Calculated properties

[rSCAN] AlB2-type ZrB2: N(E) within ~0.2 eV of EF = 0.100 states/eV per atom
[LDA] tetragonal MgWO4 (I41/amd, tetragonal) (remark: doubtful: it includes the strain energy of another functional's geometry): formation energy = -2.60 eV atom⁻¹ [lab value: MgWO4 (P2/c): formation enthalpy -1518.3 kJ/mol, or -2.6227 eV/atom (298 K, drop solution calorimetry)]
[PBE+D3(BJ)] Ga2AlNP2 (Imm2): electron effective mass = 0.12 m_0
[PBE0] trigonal HgZnSSe (P3m1, trigonal), (10-10) in-plane biaxial strain of -3.6% (remark: doubtful: the step to a band edge, which was taken from another method's bands, may not hold here): computed Eg = 1.17 eV